First-principles data

r2SCAN run on CaCdSn2O6 [R3] finished: ρ = 6.066 g/cc, average distance from each atom to its closest neighbor = 2.099 Å, unit-cell parameter a = 5.495 Å, length of lattice vector c = 15.26 Å, mean separation ⟨d⟩ between calcium and its 6 closest neighbors = 2.368 Å, mean separation ⟨d⟩ between cadmium and its 6 closest neighbors = 2.368 Å
PBEsol run on 2H-aluminum monophosphide, selenium-for-phosphorus substitution, 1 out of 18 finished: ΔE_sub = 0.57 eV
rev-vdW-DF2 run on Ga2TeSe [P6_3mc], two-dimensional crystal, 2L (remark: doubtful) finished: E_vac − E_CBM = 4.85 eV
MS2 run on tetragonal germanium disulphide(110) slab [I-42d], 9.8-Å-thick slab (remark: doubtful: it includes the strain energy of another functional's geometry) finished: surface energy = 0.59 J m-2
r2SCAN run on GeSiO4 [Pmmm] (remark: doubtful: it includes the strain energy of another functional's geometry) finished: E_f = -2.35 eV atom⁻¹
r2SCAN run on Ga3Al3N5P [P3m1], oxygen-for-nitrogen substitution (site 3 of 5), 1 out of 15 finished: unit-cell parameter a = 3.268 Å, length of lattice vector c = 16.07 Å, average of the 4 shortest interatomic distances from the doping site = 2.034 Å, lattice volume change on a per-atom basis = 1.208 %
PBEsol run on beta-Ge3N4 [P63/m], (0001) surface, 6.2 Å film finished: E_vac − E_CBM = 5.03 eV
PET-MAD-S 1.6 (machine-learned potential) run on LiNbS3 [R-3], zinc-for-lithium substitution, 1 out of 6 finished: ΔE_sub = 1.02 eV
PBEsol run on Mg2SnO4 [Pbam], (010) surface, 9.8 Å film finished: ionization energy = 6.70 eV
PBEsol run on thortveitite-type cadmium diarsenate(110) slab, 16.4-Å-thick slab finished: E_vac − E_CBM = 5.43 eV
r2SCAN run on TlAlPAs(11-20) slab [P3m1], 12.3-Å-thick slab finished: average distance from each atom to its closest neighbor = 2.453 Å, film thickness (nucleus to nucleus) = 11.35 Å, minimum distance between any two atoms = 2.324 Å
r2SCAN run on Ga3Al2AsSb4 [Imm2] finished: calculated maximum bandgap in the neighbourhood of the Fermi energy = 0.668 eV, calculated highest occupied to lowest unoccupied eigenvalue gap = 0.668 eV